Formula & Space group & Functional & Remark & Result \\
\hline
monoclinic Ga₂AlAsTe₃ & Cm, No. 8 & r2SCAN+SOC & The undoped crystal's own electrons and holes change the coefficient by 10 μV/K or more up to 10¹⁹ per cm³ at 600 K and up to 10¹⁹ at 900 K, and the second set's often at heavier doping and lower temperature too. Those values, of which some even have their sign reversed, hang on the gap, and on giving electrons and holes the same relaxation time. r2SCAN usually makes a gap too narrow. HSE06 gives these bands a gap of 0.75 eV & S (undoped, 300 K) -227 μV K⁻¹; S (undoped, 600 K) -158 μV K⁻¹; S (undoped, 900 K) -132 μV K⁻¹ \\
rhombohedral AuOF & R3̄, No. 148 & r2SCAN+SOC & The holes are so heavy that they may hop rather than move in bands, which the calculation assumes & intrinsic a-axis thermopower at 900 K -884 μV K⁻¹; Seebeck coefficient Sc of the undoped material at 900 K -787 μV K⁻¹ \\